Computed values

When MnTi(BO3)2 (R-3, no. 148) is calculated with r²SCAN+U, the rms displacement along one axis at 298 K (Mn) is 0.077 Å, the rms displacement along one axis at 298 K (Ti) is 0.062 Å, the rms displacement along one axis at 298 K (B) is 0.068 Å and the rms displacement along one axis at 298 K (O) is 0.075 Å.
We ran r²SCAN + SOC on electron transport in Ba8SrB6N12 (Pm-3m, no. 221) and found that its Seebeck coefficient at 900 K (doping 1e+18 per cm³) is -685 μV/K, its Seebeck coefficient at 900 K (doping 1e+19 per cm³) is -487 μV/K, its Seebeck coefficient at 900 K (doping 1e+20 per cm³) is -298 μV/K and its Seebeck coefficient at 900 K (doping 1e+21 per cm³) is -136 μV/K.
We ran r²SCAN + SOC on electron transport in SrCaMgSbP (Cmc2_1, no. 36) and found that its highest power factor over relaxation time (300 K) is 4.1 ×10¹⁰ W/(m K² s), its highest power factor over relaxation time (600 K) is 12 ×10¹⁰ W/(m K² s) and its highest power factor over relaxation time (900 K) is 24 ×10¹⁰ W/(m K² s).
We ran r2SCAN meta-GGA on gamma-B (absolute temperature 300 K) and found that its median speed (heat carriers along the worst direction) is 6.4 km/s and its median lifetime (heat carriers along the worst direction) is 12 ps.
When LaGaF6 (Fm-3m, no. 225) is calculated with r2SCAN meta-GGA, the strongest infrared line is 489 cm-1, the strongest infrared line's intensity is 1825 km/mol, the total infrared intensity is 2647 km/mol and the highest polar longitudinal frequency is 599 cm-1.
We ran r²SCAN + SOC on hole transport in hexagonal antiperovskite Ba3SbN (remark: The undoped crystal's own electrons and holes change the coefficient by 10 μV/K or more up to 10¹⁸ per cm³ at 900 K, and the second set's often at heavier doping and lower temperature too. Those values hang on the gap, and on giving electrons and holes the same relaxation time. r2SCAN usually makes a gap too narrow. HSE06 gives these bands a gap of 1.30 eV) and found that its Seebeck coefficient at 300 K (doping 1e+18 per cm³) is 336 μV/K, its Seebeck coefficient at 300 K (doping 1e+19 per cm³) is 160 μV/K, its Seebeck coefficient at 300 K (doping 1e+20 per cm³) is 68 μV/K and its Seebeck coefficient at 300 K (doping 1e+21 per cm³) is 45 μV/K.
We ran r2SCAN meta-GGA on CaBiRuO6 (P-31c, no. 163) (absolute temperature 600 K) and found that its lattice thermal conductivity within one 100 nm grain (a) is 2.5 W/(m K), its lattice thermal conductivity within one 100 nm grain (b) is 2.5 W/(m K) and its lattice thermal conductivity within one 100 nm grain (c) is 1.3 W/(m K).
We ran HSE06 + SOC on holes in Zn4InAs3 (R-3m) and found that its Seebeck coefficient at 300 K (doping 1e+18 per cm³) is -6 μV/K, its Seebeck coefficient at 300 K (doping 1e+19 per cm³) is -6 μV/K, its Seebeck coefficient at 300 K (doping 1e+20 per cm³) is -5 μV/K and its Seebeck coefficient at 300 K (doping 1e+21 per cm³) is 4 μV/K.